gaseous HfH(vinyl)3⁻, doublet, rearranged, anion of: hydridotrivinylhafnium by ωB97X-D3(BJ) => shortest Hf–H interatomic distance 1.935 Å, shortest Hf–C interatomic distance 2.178 Å